Simulation summary

At the hybrid DFT (HSE06) level, the point defect V_{Te} (q = 0) (site 3 of 3) in trigonal MgZn5S3Te3 (P3m1, #156) (36-site supercell, all Δμ = 0 relative to the elemental phases) (remark: doubtful: it includes the strain energy of another functional's geometry) shows a defect formation enthalpy ΔH_f of 2.35 eV.
According to DFT (PBEsol), Co substituting for Ni (site 2 of 2) in Pd5Ni3 (P4/mmm) (16.7% Co) has an average DOS within approximately ±0.4 eV of the Fermi level of 1.415 states/eV per atom, a spin polarisation in the vicinity of the Fermi level of -55.01 %, a total magnetic moment per cell of 9.268 μB and a maximum atom-resolved spin moment of 2.068 μB.
According to GAM, the (11-20) surface of CdSnO3 (R3c) (11.1 Å film) has an electron affinity (EA) of 5.46 eV.
At the r2SCAN+SOC level, rhombohedral BaCuZn2 (R-3m, #166) (remark: doubtful: it includes the strain energy of another functional's geometry) shows a heat of formation of -0.17 eV atom⁻¹.
According to DFT (r2SCAN), RhAl5 (I4/mcm) has a unit cell dimension a of 6.387 Å and a lattice parameter c of 9.667 Å.
According to hybrid DFT (HSE06), the (100) surface of CrAs2 (Cmc21) (9.1 Å film) has a calculated energy band gap of 0.00 eV.
At the DFT (r2SCAN) level, a neutral Ca interstitial in CaCoGa4 (P21/m) (24-atom cell) shows a maximum atomic displacement in the host lattice of 2.212 Å.
According to DFT (PBEsol), a neutral Mg vacancy (next to 4 Ag, 8 Mg and 2 Zn) in Mg5Ag2Zn (Pbam) (32-atom cell) has an average DOS within approximately ±0.4 eV of the Fermi level of 0.308 states/eV per atom.
At the MACE-MPA-0 (machine-learned potential) level, rhombohedral ScIn2AlN4 (R3m, #160) shows a cell volume per atom of 11.5 Å³ per atom.
According to DFT (PBEsol), cubic BaCaZnIn (F-43m, #216) (remark: without LO-TO splitting) has a highest-frequency Γ mode without LO–TO splitting of 135 cm^-1.
According to EV93, tetragonal Ca2AuCu3Ge4 (P-4m2, #115) has an average DOS within approximately ±0.4 eV of the Fermi level of 0.381 states/eV per atom.
According to DFT (LDA), Ge substituting for N in Ga4NAs2Sb (I-42m) (1 in 4) has a calculated gap between the highest occupied and lowest unoccupied levels of 0.000 eV.
According to mBEEF, the (010) surface of Sr2Ag2In (C2/c) (12.2 Å film) has a work function Φ of 3.01 eV.
According to BEEF-vdW, monoclinic HfTiZr2O2 (Pm, #6) has an average DOS within approximately ±0.4 eV of the Fermi level of 0.378 states/eV per atom and an alloy formation enthalpy from the P3m1 parent compounds HfZrO and TiZrO of 5.823 meV atom⁻¹.
At the hybrid DFT (HSE06) level, tetragonal CuAgAl2Te4 (I-4, #82) shows a calculated energy band gap of 2.12 eV.
According to PET-OMat-S (machine-learned potential), triclinic Li6P2Te3Se5 (P1, #1) has a bulk modulus B of 23 GPa.
According to DFT (PBEsol), the point defect Zr_{Hf} in rhombohedral HfNb3O6 (R-3, #148) (1 out of 4) has a calculated largest energy gap near the Fermi level of 0.973 eV and a calculated gap between the highest occupied and lowest unoccupied levels of 0.973 eV.
According to DFT (r2SCAN), the (311) surface of cubic Mg3Ga (Pm-3m, #221) (11.7 Å thick film) has a nearest-neighbor distance averaged over all atoms of 2.858 Å, a geometric slab thickness excluding atomic radii of 10.31 Å and a min. internuclear distance of 2.662 Å.
According to DFT (PBEsol), the point defect V_{Ni} (q = 0) (next to 2 In, 6 Ni and 3 Sb) in hexagonal Ni6In2BiSb (P-6m2, #187) (calculated in a cell of 30 atoms) has an average DOS within approximately ±0.4 eV of the Fermi level of 0.616 states/eV per atom.
According to DFT (r2SCAN), the (100) surface of Sc2MnGe2 (P4/mbm) (9.8 Å film) (remark: not the ground state) has a work function Φ of 3.33 eV.
At the hybrid DFT (HSE06) level, the point defect Pb_{In} in hexagonal Sc2InSe (P63/mmc, #194) (1 out of 8) shows an average DOS within approximately ±0.4 eV of the Fermi level of 0.434 states/eV per atom.
According to DFT (r2SCAN), orthorhombic BiGaO3 (Pnma, #62) has a heat of formation of -1.63 eV atom⁻¹.
At the hybrid DFT (HSE06) level, Tl2SnF2Br2Cl2 (C2/m) (remark: doubtful: it includes the strain energy of another functional's geometry) shows an alloy formation enthalpy from the C2/m parent compounds Tl2SnF2Cl4 and Tl2SnF2Br4 of -0.947 meV atom⁻¹.
According to PET-OMat-S (machine-learned potential), orthorhombic In3B2PAs4 (Imm2, #44) has a cell volume per atom of 21.9 Å³ per atom.
According to MS2, the (11-20) surface of hexagonal KBaSb (P63/mmc, #194) (11.9 Å thick film) (remark: doubtful: it includes the strain energy of another functional's geometry) has a specific surface energy of 0.45 J/m2.
At the rev-vdW-DF2 level, the (10-10) surface of trigonal La2Ir (P-3m1, #164) (10.9 Å thick film) (remark: doubtful: it includes the strain energy of another functional's geometry) shows a specific surface energy of 0.99 J/m2.
At the DFT (r2SCAN) level, the point defect Ta_{Hf} in tetragonal HfZr4N4 (I4/m, #87) (1 out of 4) shows an average DOS within approximately ±0.4 eV of the Fermi level of 0.370 states/eV per atom.
At the DFT (LDA) level, a neutral In vacancy (site 4 of 7) in In7GaP7As (Pm) (32-atom cell, from the pure elements) (remark: doubtful: it includes the strain energy of another functional's geometry) shows a defect formation enthalpy ΔH_f of 3.76 eV.
According to hybrid DFT (HSE06), hexagonal HfTi2Te3 (P-62c, #190) has a heat of formation of -0.75 eV atom⁻¹.
According to BEEF-vdW, triclinic TiGa (P-1, #2) has an average DOS within approximately ±0.4 eV of the Fermi level of 0.808 states/eV per atom.
At the DFT (r2SCAN) level, the point defect V_{Cu} (q = 0) in cubic LaCu4In (F-43m, #216) (24-site supercell, all Δμ = 0 relative to the elemental phases) shows a defect formation enthalpy ΔH_f of 0.87 eV.
According to DFT (r2SCAN), monoclinic SrTi3O7 (P21/m, #11) has a threshold energy for strong absorption (10 per micrometer) of 3.790 eV, an optical reflectance for 589 nm light of 16.75 %, a refractive index at 589 nm of 2.385, an optical constant k at λ = 589 nm of 0.000 and a refractive index at 193 nm of 2.042.